ZrSi2O6 (P-31m) / DFT-PBEsol / n_avg (long-wavelength limit, mean over directions): 2.057 / birefringence (n_e − n_o): 0.067
CaBaPBr (R-3m) / DFT-PBEsol / n_avg (long-wavelength limit, mean over directions): 2.291 / birefringence (n_e − n_o): -0.107